crystal, symmetry, system, method, remark, result
rhombohedral Bi3LuO6, R-3, -, HSE06, -, calculated bandgap 3.45 eV
rhombohedral CsSe2Y, R-3m, -, r2SCAN, -, shear modulus G 23 GPa; E-modulus 58 GPa
Zn2SnSiP4, I-4, Li on Zn's site, "the study of a defect (r²SCAN, against HSE06's band edges)", -, "formation energy of the defect with the Fermi level at mid-gap, under growth conditions that favour it 0.32 eV"
monoclinic O5SSc2 (1 0 0) surface, P21/c, -, r2SCAN, -, surface energy σ 0.61 J/m²
tetragonal ordered Mg0.5Hg0.5SnP2 (1 0 5) surface, I-4, -, r²SCAN+rVV10, may be polar, surface energy σ 0.90 J/m²
triclinic CrF40In8Mg7, P-1, -, r2SCAN, -, E_form -3.16 eV per atom
tetragonal Bi2CaPt, P4/nmm, -, r²SCAN+rVV10, -, magnetic moment per atom 0.00 μ_B/atom
Zr2TiSi2, P4/mbm, -, r2SCAN, -, density 5.35 g/cm^3; E_hull (compound itself excluded from the hull) 21 meV atom⁻¹; cohesive energy 5.98 eV per atom; DOS at the Fermi level 0.39 per eV per atom